Compound & Space group & Functional & ΔE$_f$ [eV/atom] \\
\hline
InGa$_5$As$_5$Sb & P3m1, trigonal & r²SCAN & -0.4 \\